First-principles data

thermal ALD of CoSi with Co(iPr-dad)2 precursor followed by SiH3CH3 co-reactant on CoSi(100) (Co/Si termination) (doses: 10 Pa for 2 s then 100 Pa for 10 s, with 5 s purges, iPr-dad: 1,4-diisopropyl-1,4-diazabutadiene) was studied in a mean-field microkinetic model on RPBE//rev-vdW-DF2 (worse than guessing on published processes) (remark: this model missed its lab check; growth from the precursor alone may be false; the model has no sink for the precursor's carbon, so any that stays limits growth; no growth of CoSi; that may be false, as this functional puts deposition too far uphill), where its net GPC (Co, 100 °C) equals 0.00 atoms/nm², its net GPC (Si, 100 °C) equals 0.00 atoms/nm², its net GPC (Co, 200 °C) equals 0.00 atoms/nm², its net GPC (Si, 200 °C) equals 0.00 atoms/nm², its net GPC (Co, 300 °C) equals 0.00 atoms/nm² and its net GPC (Si, 300 °C) equals 0.00 atoms/nm².
thermal ALD of CoSi2 on Si-terminated CoSi2(111) from Co(CH2CHCH2)(CO)3, then SiH4, then H2 (doses: 10 Pa for 2 s then 100 Pa for 10 s then 100 Pa for 10 s, with 5 s purges) was studied in a mean-field microkinetic model on r²SCAN+rVV10//rev-vdW-DF2 (worse than guessing on published processes) (remark: this model missed its lab check; growth from the precursor alone may be false; the model has no sink for the precursor's carbon, so any that stays limits growth; self-limited growth, with solid SiO2 favoured), where its net GPC (Co, 300 °C) equals 0.20 atoms/nm² and its net GPC (Si, 300 °C) equals 0.39 atoms/nm².